hybrid DFT (HSE06) predicts that Ga-site Si (SiGa) in a sheet of Mn2Ga2Se5 (12.5% Si doping) (remark: not the ground state) has a work function Φ of 3.7 eV.
hybrid DFT (HSE06) gives a neutral Ga interstitial (Ga_i) in ordered In0.125Ga0.875P0.25As0.75 (No. 35) (relative to the pure elements, supercell of 32 atoms) (remark: doubtful: it includes the strain energy of another functional's geometry) a ΔEf of 3.7 eV.
In the lab, MnAl (τ, P4/mmm) shows an ordered moment of 1.94 μB (for Mn). BEEF-vdW predicts that MnAl (Pm-3m) has a density of states within about 0.4 eV of the Fermi energy of 0.982 states/eV per atom, a spin polarization near the Fermi level of -75.12 % and a maximum local spin moment of 1.869 μ_B.
r2SCAN+rVV10 gives the (100) surface of MgLaZnIn2 (I-4m2) (6.7 Å film) a density of states within about 0.2 eV of the Fermi energy of 0.618 states/eV per atom.
DFT (r2SCAN) gives a neutral missing O atom (VO) (site 2 of 2) in monoclinic Pb2CoTeO6 (No. 12) (relative to the pure elements, supercell of 30 atoms) a ΔEf of 2.4 eV.
hybrid DFT (HSE06) predicts that Ge-site Ga (GaGe) (site 4 of 4) in Gd2Ge2O7 (No. 1) (1 out of 8) has a computed widest band gap in the vicinity of the Fermi level of 3.536 eV, a computed energy separation between the highest filled and lowest empty states of 1.878 eV, a net spin magnetisation per cell of 55 μ_B and a maximum local spin moment of 6.854 μ_B.
hybrid DFT (HSE06) predicts that Sc2Ge2Se5(010) surface (No. 8) (5.5 Å thick film) has an electron affinity (EA) of 3.2 eV.
DFT (r2SCAN) gives K4NaLiB2P4 (Cm) a Debye temperature derived from elastic moduli of 277.3 K.